PET-OMAD-S (machine-learned potential) predicts that PbScSe<sub>2</sub> [P4/mmm, No. 123] has an alloy formation enthalpy from the Fm-3m parent compounds ScSe and PbSe of 191.6 meV/atom.